Calculated properties

## GaIn3Rh4 [P4/mmm], (001)-oriented surface, top layer a half-occupied layer of In, then Rh and In
r²SCAN results
surface formation energy: 1.62 J/m²

## 4H-CSi [P6_3mc], O–Ge complex (O_i–Ge_Si)
HSE results
(+1/0) CTL above the VBM: 0.26 eV
(+1/0) CTL below the CBM: 2.88 eV
(0/-2) CTL above the VBM: 2.50 eV
(0/-2) CTL below the CBM: 0.64 eV